DFT results

Q: What does rSCAN give for trigonal BaSi2 (P-3m1) (+2.4% uniaxial strain along [0001])?
A: The density of states within about 0.2 eV of the Fermi level is 0.255 states/eV per atom and the mean Fermi velocity is 5.654 10⁵ m/s.

Task: estimate the AM05 result for N₃TiVZr (Imm2).
Answer: density of states within about 0.2 eV of the Fermi level 0.548 states/eV per atom